compound, system, method, remark, segregation energy from the film's middle (negative if favorable) [eV per Sr]
free-standing (001) slab of monoclinic (P21/c) ZrO2 with 6 cation layers, "2×1 cell, bare faces, 1 strontium in place of zirconium and 1 oxygen vacancy per 54 Å² cell, dopants in the first cation layer from the surface", r²SCAN on r²SCAN+rVV10 geometries, the same calculation in r2SCAN+rVV10 missed its lab check; the doped film is only metastable with the dopants in the middle, -2.057